formula	symmetry	theory	result	experimental value
Pr3 Pt3 Sb4	I-43d	r2SCAN	volume 24.9 Å³/atom	-
Al2 As2 Ca1 P2 Sr2	C2/c	r2SCAN	calculated band gap 1.65 eV	-
Bi1 Ni1 O6 Sr1 Ta1	R3	HSE06	calculated least direct gap 4.13 eV; density 8.22 g/cm³	-
Bi1 Cd1 Cl1 O2	P21/m	r2SCAN+rVV10	energy of formation -1.44 eV/atom	-
Al1 Na1 S2	R-3m	r2SCAN	net moment 0.00 μB/atom	-
Te3 Tl5(001) slab	I4/mcm	r2SCAN+rVV10	ionization energy 4.41 eV	-
BaSi (barium monosilicide)	Cmcm	r2SCAN	density 4.35 g/cm³; energy above competing phases -30 meV/atom; cohesive energy 3.88 eV/atom; states at Fermi level 0.24 per eV per atom	density = 4.433 g/cm³ (X-ray)
C1 Hf1 N4 Sc3 Zr1	R3m	r2SCAN	volume 11.8 Å³/atom	-